We ran PBEsol ΔSCF on r²SCAN+rVV10 geometries on a surface Zn atom (bonded to 3 O, and to Cl of the adsorbate; 1.4 Å below the adsorbate-free surface's top heavy atom) beside reacted Cl2 (split into Cl (on Zn) and Cl (on O and Zn)) on hydroxylated (0001) slab of wurtzite ZnO (bridging OH: 5.6 nm⁻²) (θ = 0.92 nm⁻²) (remark: its lab check passed, but had no case like this; the slab has an unscreened polarization field; the slab's own field lowers the top's lines by roughly 0.2 eV against the substrate's; other products may be lower) and found that its Zn 2p3/2 chemical shift referenced to the substrate's own Zn 2p3/2 line is 0.35 eV.